Computed values

formula; space group; case; functional; result
Nb₄N₃; I4/mmm, tetragonal; one Cl atom captured by the N monovacancy, most stable N vacancy site, Cl with 6 Nb and 8 N neighbors; DFT-r2SCAN; "Cl LVM energy (lowest of 3 modes, fixed host) 34 meV; Cl LVM energy (middle of 3 modes, fixed host) 42 meV; ħω_max of the three Cl modes (fixed host) 42 meV"
Ta₂AlC; P6₃/mmc, hexagonal; diffusion of interstitial chlorine, 2D migration within the (001) plane, highest saddle point, Cl with 3 Al + 3 Ta + 1 C neighbours, host Al relaxed off-site; DFT-r2SCAN; "energy ħω of the lower of the two Cl modes transverse to the diffusion path (frozen lattice) 36 meV; higher vibrational energy ħω of Cl perpendicular to the migration path (host atoms fixed) 40 meV"